- ordered Sn<sub>0.5</sub>Ge<sub>0.5</sub>S<sub>0.5</sub>Te<sub>0.5</sub> (R3m, No. 160), under biaxial strain of +1.6% in the (0001) plane: evGW0@r2SCAN (remark: doubtful: the gap is so narrow that the bands may be crossed or inverted) theoretical bandgap energy 0.0 eV